Formula	Symmetry	observed	Functional	Remark	Formation energy [eV/atom]
Mg-Y-Sc-Rh compound MgY$_{4}$ScRh$_{2}$	R$\bar{3}$m	-	optB88-vdW	doubtful: it includes the strain energy of another functional's geometry	-0.34
lead pyrovanadate	Fd$\bar{3}$m	Pb2V2O7 (P21/c): formation enthalpy -509.9 kcal/mol, or -2.01 eV/atom (powder, 298.15 K, from the elements, solution calorimetry)	DFT-r2SCAN	doubtful: it includes the strain energy of another functional's geometry	-2.01
cubic vanadium monocarbide	-	formation enthalpy -100.8 kJ/mol (cubic, 298 K)	DFT (LDA)	-	-0.54
Sn2TiNbO6	P4/mmm	-	rSCAN	doubtful: it includes the strain energy of another functional's geometry	-2.26